First-principles data

Compound	Case	Theory	Remark	Result
MoO2Cl2* → MoO2Cl* + Cl* on Mo(110) precovered with 14.3 Zn/nm²	slab cell with a surface area of 1.12 nm²	rev-vdW-DF2	this method missed its lab check on clean surfaces' barriers	activation barrier from the adsorbed reactant 0.18 eV; energy of the transition state relative to the gas-phase reactant -1.09 eV; energy of the transition state less that on the clean surface, both relative to the gas 3.40 eV
CCHCHCC(ads) → CCHCHC(ads) + C(ads) on Ru(10-11)	-	RPBE//rev-vdW-DF2	-	activation barrier from the adsorbed reactant 0.91 eV